{"formula": "Pa₃TiSb₅", "sg": "P6₃/mcm", "xc": "r²SCAN+rVV10", "calculated density [g/cm^3]": 10.00, "decomposition energy (negative if stable) [meV per atom]": -64, "energy of cohesion [eV per atom]": 5.08, "DOS(E_F) [per eV per atom]": 0.51}
{"formula": "Li₂ZnAl", "sg": "F4̄3m", "xc": "PBE", "calculated density [g/cm^3]": 2.94, "decomposition energy (negative if stable) [meV per atom]": -31, "energy of cohesion [eV per atom]": 2.17, "DOS(E_F) [per eV per atom]": 0.24}
{"formula": "CsNaMgO2", "sg": "C2/c", "xc": "r2SCAN", "atomic volume [Å³ per atom]": 17}
{"formula": "Bi₂Sn₅I₁₀", "sg": "R3̄m", "xc": "r²SCAN+rVV10", "E_f [eV per atom]": -0.4}